Within r2SCAN-D4/SMD//B3LYP-D4, H2O + SiF3(SiH2OH) → SiH3(OH) + SiF3(OH) (in water) (undissociated molecules at 1 mol/L in pure water, no explicit solvent) (remark: checked against only a few measurements) is found to have a change in Gibbs energy on reaction at 25 °C of -127.8 kJ mol⁻¹.

Within DFT-LDA, 6-layer MoS2 with AbA CaC AbA CaC AbA BcB stacking (sites lettered from the bottom, anions in capitals) (remark: not checked against measurements) is found to have a vdW gap d_vdW between layers 1 and 2 from the bottom (atomic plane to atomic plane) of 2.892 Å, a vdW gap d_vdW between layers 2 and 3 from the bottom (atomic plane to atomic plane) of 2.896 Å, a vdW gap d_vdW between layers 3 and 4 from the bottom (atomic plane to atomic plane) of 2.897 Å, a vdW gap d_vdW between layers 4 and 5 from the bottom (atomic plane to atomic plane) of 2.896 Å and a vdW gap d_vdW between layers 5 and 6 from the bottom (atomic plane to atomic plane) of 2.889 Å.

hydrolytic cleavage of the silicon–oxygen bond of the SiO2 model compound SiF3-OSiH3 by H2O in an aqueous medium (no further explicit waters, etchant at 1 mol/L, associative path) was studied in ωB97M-V/C-PCM//B3LYP-D4 (remark: this method missed its lab check), where its free energy of the product complex with respect to the isolated reactants at 25 °C equals 20.7 kJ mol⁻¹.

Within RPBE//rev-vdW-DF2, the reaction Ru(C2H5)Cp(CO)2* → Ru(cyclo[CCHCHCHCH])(C2H5)(CO)2* + H* on Ru(10-15) precovered with 1.8 (Cp) per nm² (1.69 nm² cell) is found to have a transition-state energy relative to the adsorbed reactant of 1.01 eV and an apparent activation barrier, referenced to the gas-phase reactant of 0.47 eV.

Within PBE0-D3(BJ) on r2SCAN+rVV10 geometries, the reaction Zn-O + H2 → Zn-H + H-O of one molecule with one Zn-O bond in non-crystalline Zn2SiO4 (at one 3.36 Å bond picked for a low transition state, with the attacked Zn bonded to 3 O, and the leaving O to 1 Si and 2 Zn at angles of 65°, 113° and 139° to the bond) (remark: a learned potential made the glass) is found to have a computed band gap at Γ of the host cell before the molecule is added of 4.80 eV and a computed Γ-point electronic gap of the cell in the initial state (molecule in place, not yet reacted) of 4.88 eV.

Within harmonic transition-state theory on rev-vdW-DF2, the reaction Al(CH3)(Cp)* → Al(CH3)* + (Cp)* on Al-terminated NiAl(100) (remark: this method missed its lab check on barriers; no saddle, as the path falls straight to the products) is found to have a common logarithm of the rate constant of the back reaction in s⁻¹ per site, at 300 °C and unit coverages of 2.0.

Within HSE, F on the O site neighboring Zr on the Al site (FO–ZrAl) in corundum (Al2O3) (charge +1, spin 1/2, about C1 symmetry, nucleus: Al with 5 O at 1.76 to 2.00 Å, 2.9 Å from the atom with the most spin) (remark: the isotropic part lacks core polarization) is found to have a smallest-magnitude principal component of A(²⁷Al) of 7.63 MHz, an intermediate-magnitude principal value of the ²⁷Al hyperfine tensor of 8.39 MHz and a principal ²⁷Al hyperfine coupling of largest magnitude of 19.7 MHz.

Within LAK on r2SCAN geometries, an O atom (neighbours Ga at 1.89 Å (which has 4 O), Zn at 1.91 Å (3 O), Zn at 2.09 Å (4 O), In at 2.33 Å (4 O); 3.5 Å from the defect) at an O vacancy holding one H (charge -1; as H on metal; the missing O was bonded to 3 In; nearest metals In at 1.7 Å, In at 1.8 Å, In at 2.2 Å, Zn at 3.1 Å and In at 3.2 Å) in amorphous InGaZnO4 (a-InGaZnO4) (remark: such values missed their lab check; a learned potential made the glass; it may ionize in a larger cell; metals trap two of the electrons, and in HSE06 such forms are almost never as stable as charge +1) is found to have a nuclear quadrupole coupling constant C_Q of ¹⁷O of 2.81 MHz and a η_Q of 0.26.

Within RPBE//r2SCAN+rVV10, the etch reaction MgF2(s) + 2 CH3OH(g) → Mg(OCH3)2(g) + 2 HF(g) of MgF2 (bulk) (space group P42/mnm) (remark: only r2SCAN+rVV10 has a lab check's verdict) is found to have an overall reaction energy per atom removed of 4.48 eV.

Within ωB97M-V//r2SCAN+rVV10, SiF4 adsorbed on Si(111), with one Cl on each top Si atom (coverage 0.87 per nm², intact) (remark: not checked against measurements) is found to have a binding energy to the surface (negative if bound) of -0.18 eV.

interstitial H near the interfaces of the Si(110)/SiO2/HfO2 stack (0.1 Å into the Si from interface 1, the upper (110) face of Si against SiO2, bonded to 1 O at charge +1, bonded to 1 Si at charge -1) was studied in HSE (remark: one site in one model; a metastable level; its rebonding leaves an atom further out short of a bond; this method missed its lab check), where its ε(0/-1) − E_VBM, Si equals 0.92 eV, its separation of the Si conduction-band bottom from the 0/-1 charge-state transition level, E_CBM − ε equals 0.21 eV, its ε(0/-1) − E_VBM, a-SiO2 equals 4.45 eV, its separation between the amorphous SiO2 conduction-band edge and the 0/-1 trap level, E_C − E_t equals 3.02 eV, its ε(0/-1) − E_VBM, a-HfO2 equals 3.77 eV and its separation between the amorphous HfO2 conduction-band edge and the 0/-1 trap level, E_C − E_t equals 1.78 eV.

Disorder due to antisite defects in CoSi (space group P2_13, no. 198) (long-range order parameter 0.90, where 1 is ordered and 0 random, begun with parallel moments) was studied in r2SCAN on PBEsol geometries (remark: this functional tends to overestimate metals' moments), where its Fermi-level DOS per atom equals 0.28 states/(eV atom) and its energy per atom relative to the perfect crystal equals 0.118 eV per atom.

Within r2SCAN+rVV10, the band of the Hf-Cl stretch of Cl bonded to Hf (the higher in wavenumber of 2 such; one mode per cell) at the reacting site after the step O-HfCl3* + MeOH → O-HfCl2(OMe)* + HCl (earlier: HfCl4 binds at O-H and loses Cl as HCl) on SiO2(101) (α-cristobalite, 4.9 single silanols/nm²) (1.6 nm² cell) (remark: not checked against measurements; the product may have lower forms; less sure, as it couples to atoms that were held) is found to have an IR intensity per cell from the dynamic dipole normal to the surface of 32 km/mol.

the reaction Al(EtCp)Cl2* → Al(EtCp)Cl* + Cl* on Al/Ir-terminated IrAl(110) was studied in harmonic transition-state theory on optB88-vdW//rev-vdW-DF2 (remark: the same calculation in rev-vdW-DF2 missed its lab check on barriers; an adsorbate's ring lies on the surface, and has nearly left its metal), where its log10(k_f/s⁻¹) at 200 °C equals 8.2, its log10(k_f/s⁻¹) at 300 °C equals 9.0, its log10(k_f/s⁻¹) at 400 °C equals 9.6 and its common logarithm of the rate constant of the back reaction in s⁻¹ per site, at 300 °C and unit coverages equals 9.0.

Fe migration by the vacancy mechanism in NbAl3 (space group I4/mmm) (on Al's site, paired with a vacancy of Al) was studied in optB86b-vdW on r2SCAN geometries (remark: not checked against measurements; activation energies built on it missed their lab check), where its migration barrier within the (001) plane equals 1.09 eV, its E_m (3D), upper bound equals 1.18 eV and its peak energy of the highest impurity–vacancy exchange step, measured from the most strongly bound impurity–vacancy pair equals 1.09 eV.

The reaction Si-CH3 + H2S → Si-SH + CH4 of one molecule with one Si-CH3 bond in organosilicate glass (SiCOH) with one methyl group to each Si (modelled as Si22C22O33H66) (at one 1.85 Å bond picked as typical, with the attacked Si bonded to 3 O and 1 C, and the leaving C to 3 H and 1 Si at angles of 110°, 111° and 112° to the bond) was studied in PBE0-D3(BJ) on r2SCAN+rVV10 geometries (remark: the glass is a bond-switching model), where its computed band gap at Γ of the host cell before the molecule is added equals 7.65 eV, its computed Γ-point electronic gap of the cell in the initial state (molecule in place, not yet reacted) equals 6.65 eV, its computed Γ-point band gap of the cell at the transition state equals 5.54 eV and its computed zone-centre energy gap of the cell at the product geometry equals 6.91 eV.